Computed values

Task: estimate the RPBE//r2SCAN+rVV10 result for the etch step (*Ge)2GeH2 → the surface without it + GeH2(g) (GeH2 leaving; once the site has reacted with 1 H2) on hydrogen-passivated Si0.5Ge0.5(100)-2×1 surface with a single H bonded to every dimer atom (1.22 nm² surface cell) (remark: r2SCAN+rVV10 missed its lab check on desorption; one random arrangement of the alloy).
Answer: reaction energy (products separated) 2.78 eV

Task: estimate the HSE06-D3(BJ)//r2SCAN+rVV10 result for the reaction O-AlEt2* + O3 → O-AlEt(CH2CH2-OOOH)* (oxidant's insertion; following O-H* + AlEt3 → O-AlEt2* + C2H6; the grafted Al is bonded to one O and one OH of the surface) on hydroxylated α-Al2O3(0001) with 15.3 bridging OH/nm² (1.37 nm² surface cell) (remark: not checked against measurements).
Answer: reaction energy from separated reactants to product -2.32 eV and energy change from the separated reactants to the product, at the best site located -2.69 eV